At the GGA-PBE level, a sheet of cadmium scandium selenide CdSc2Se4 (two stacked monolayers, same orientation, selenium above deeper-lying selenium) shows an EA of 4.14 eV.
According to MACE-MPA-0 (machine-learned potential), Co2Pd2Si3Ge (Pm) has a V/N of 13.6 Å³ per atom.